We ran GGA-PBEsol on Zn3NiCe2 (Pmm2, No. 25) and found that its ΔHf is -0.3 eV atom⁻¹.

We ran GGA-PBEsol on ordered Y2Al0.5Ga0.5Sn2 (Pmmn, No. 59) (2 + 2 superlattice) and found that its ΔHf is -0.7 eV atom⁻¹.

We ran mBEEF on Co2Ir4FeMn (Pmmm, No. 47) (1 + 1 superlattice) (remark: doubtful: it includes the strain energy of another functional's geometry) and found that its ΔHf is -0.1 eV atom⁻¹.

When K2CAs2 (C2/m, No. 12) is calculated with HSE, the ΔHf is 0.0 eV atom⁻¹.

We ran LDA on GaZnPd4Zr2 (P-6m2, No. 187) (2 + 2 superlattice) (remark: doubtful: it includes the strain energy of another functional's geometry) and found that its ΔHf is -0.7 eV atom⁻¹.

When IrCoVSi3 (R3m, No. 160) (1 + 1 superlattice) is calculated with GGA-PBEsol, the ΔHf is -0.5 eV atom⁻¹.

When ordered Hf0.5Zr0.5GeSe4 (I-4, No. 82) is calculated with r²SCAN, the ΔHf is -0.7 eV atom⁻¹.

When NiAu2Li2 (P4/mmm, No. 123) (1 + 1 superlattice) is calculated with r²SCAN (remark: doubtful: it includes the strain energy of another functional's geometry), the ΔHf is -0.2 eV atom⁻¹.